Simulation summary

Q: What does PBEsol ΔSCF on r²SCAN+rVV10 geometries give for a surface Mg atom (bonded to 5 O, and to O of the adsorbate; 0.1 Å above the adsorbate-free surface's top heavy atom) beside intact adsorbed AlMe2(OiPr) on bare MgO(100) (coverage 0.71 per nm²) (remark: its lab check passed, but had no case like this)?
A: The Mg 2p3/2 core-level shift with respect to the substrate line is 0.38 eV.